compound	symmetry	method	remark	configurational energy relative to the ordered P-3m1 structure containing 10% unlike pairs [meV per atom]
LuHBrI	P3m1	LDA	doubtful: it includes the strain energy of another functional's geometry	0.053